First-principles data

## calcium metagermanate perovskite (Pnma), point defect Sr_Ca, 1 in 8
HISS results
calculated maximum bandgap in the neighbourhood of the Fermi energy: 4.854 eV
calculated E_gap (HOMO-LUMO): 4.854 eV

## Cd4SSe2Te (Amm2), N substituting for S, 1 in 4
TM results
calculated maximum bandgap in the neighbourhood of the Fermi energy: 0.246 eV
calculated E_gap (HOMO-LUMO): 0.000 eV

## Li₂CoGeS₄ (Pc)
HISS results
calculated maximum bandgap in the neighbourhood of the Fermi energy: 3.480 eV
calculated E_gap (HOMO-LUMO): 3.480 eV
max. atomic spin moment ms: 2.594 μB

## Rb2NaCrF6 (Fm-3m)
r²SCAN0 results
calculated maximum bandgap in the neighbourhood of the Fermi energy: 7.573 eV
calculated E_gap (HOMO-LUMO): 7.573 eV
max. atomic spin moment ms: 2.599 μB

## TlAt (thallium(I) astatide) (Fm3̄m), point defect V_Tl[0], 32-atom cell
r2SCAN results
calculated maximum bandgap in the neighbourhood of the Fermi energy: 1.974 eV
calculated E_gap (HOMO-LUMO): 0.000 eV

## Sc₄In₂Al₂ON₇ (Cm), close pair
N12 results
calculated maximum bandgap in the neighbourhood of the Fermi energy: 0.913 eV
calculated E_gap (HOMO-LUMO): 0.000 eV

## HfSeTe, point defect V_Hf[0] (next to 4 Se and 2 Te) in a sheet, 27-atom cell
HSE06 results
calculated maximum bandgap in the neighbourhood of the Fermi energy: 1.247 eV
calculated E_gap (HOMO-LUMO): 1.247 eV

## CdZn₂Te₃ (C222₁), point defect Hg_Zn (site 2 of 2), 1 in 8
r²SCAN+D3(BJ) results
calculated maximum bandgap in the neighbourhood of the Fermi energy: 1.343 eV
calculated E_gap (HOMO-LUMO): 1.343 eV

## MgPb₂SnSe₄ (P1̄)
HSE06 results
calculated maximum bandgap in the neighbourhood of the Fermi energy: 0.773 eV
calculated E_gap (HOMO-LUMO): 0.773 eV

## HfGeSi2O8 (Immm), neutral O vacancy (next to 1 Ge, 1 Hf and 1 Si), 36-atom cell
r2SCAN results
calculated maximum bandgap in the neighbourhood of the Fermi energy: 2.795 eV
calculated E_gap (HOMO-LUMO): 2.795 eV

## LaAlGeO₅ (C2/c)
r²SCAN+rVV10 results
calculated maximum bandgap in the neighbourhood of the Fermi energy: 4.430 eV
calculated E_gap (HOMO-LUMO): 4.430 eV

## hexagonal zinc metatitanate, point defect Mo_Ti, 1 in 8
HSE06 results
calculated maximum bandgap in the neighbourhood of the Fermi energy: 2.340 eV
calculated E_gap (HOMO-LUMO): 1.707 eV
total spin magnetic moment of the cell: 2 μB
max. atomic spin moment ms: 1.613 μB
experimental value: undoped ZnTiO3 (R-3): band gap 3.1 eV

## Ba2LaTaO6 (R-3), Mg substituting for Ba, 1 in 6
HSE06 results
calculated maximum bandgap in the neighbourhood of the Fermi energy: 5.099 eV
calculated E_gap (HOMO-LUMO): 5.099 eV

## Ag₃NO₃Se (R3c), point defect Sb_Ag, 1 in 12
HSE06 results
remark: doubtful
calculated maximum bandgap in the neighbourhood of the Fermi energy: 1.174 eV

## MgCdZnS₃ (C2), point defect Ga_Cd, 1 in 5
LDA results
calculated maximum bandgap in the neighbourhood of the Fermi energy: 1.759 eV
calculated E_gap (HOMO-LUMO): 0.000 eV

## GeSe₂ (germanium(IV) selenide) (I4̄2d)
r2SCAN results
calculated maximum bandgap in the neighbourhood of the Fermi energy: 1.985 eV
calculated E_gap (HOMO-LUMO): 1.985 eV
experimental value: GeSe2 (amorphous): optical gap 2.25 eV